Calculated properties

the second TS in the oxidation of the Al-Sb linkage of the Al(OH)<sub>2</sub>(H<sub>2</sub>O)-SbH<sub>2</sub> AlSb cluster by H<sub>2</sub>O<sub>2</sub> in aqueous solution (3 further explicit waters, etchant at 1 mol/L, multistep oxidation; at this point: H transfer) was studied in ωB97M-V/SMD//B3LYP-D4, where its WBI of the Al–Sb bond to the leaving group equals 0.88, its IAO atomic charge at the Al centre equals 1.22 e and its net atomic charge of the leaving Sb from IAO population analysis equals -0.08 e.